Computed values

formula, symmetry, functional, result
tetragonal Ba₂NiRuSi₂, #115, r²SCAN+rVV10, ρλ figure of merit along the worst transport axis 87.0 ×10⁻¹⁶ Ω m²
rhombohedral NiSiSr₂, #160, r²SCAN+rVV10, ρλ figure of merit along the worst transport axis 139 ×10⁻¹⁶ Ω m²
tetragonal BaMgP, #129, r²SCAN+rVV10, ρλ figure of merit along the worst transport axis 67.3 ×10⁻¹⁶ Ω m²
tetragonal MgSb₂Y, #129, r²SCAN+rVV10, ρλ figure of merit along the worst transport axis 144 ×10⁻¹⁶ Ω m²
rhombohedral Au₂Ba₆InRh, #146, DFT-r2SCAN, ρλ figure of merit along the worst transport axis 114 ×10⁻¹⁶ Ω m²; transport spin polarisation -40 %
orthorhombic GaLa₄N₂, #63, DFT-r2SCAN, ρλ figure of merit along the worst transport axis 60.8 ×10⁻¹⁶ Ω m²
tetragonal BaCa₂Cu, #123, DFT-r2SCAN, ρλ figure of merit along the worst transport axis 184 ×10⁻¹⁶ Ω m²
trigonal AuCNSc₃, #164, DFT-r2SCAN, ρλ figure of merit along the worst transport axis 578 ×10⁻¹⁶ Ω m²
tetragonal AgCa₄, #122, DFT-r2SCAN, ρλ figure of merit along the worst transport axis 30.1 ×10⁻¹⁶ Ω m²; transport spin polarisation 22 %
CrAs2F, P-1, DFT-r2SCAN, ρλ figure of merit along the worst transport axis 77.4 ×10⁻¹⁶ Ω m²